First-principles data

formula & space group & functional & result \\
\hline
VSc2CoN4 & P21/m & the learned potential PET-OMATPES, at its own relaxed structure and not DFT's & mean atomic volume of the MLFF-optimized structure 9.89 Å³/atom; formation energy ΔEf with structures relaxed and evaluated by a machine-learned interatomic potential -1.243 eV/atom; ΔE_MLIP vs. competing phases (all phases MLIP-relaxed) 168 meV/atom \\
Ti4N5(130) surface & I4/m & r2SCAN & WF 3.72 eV \\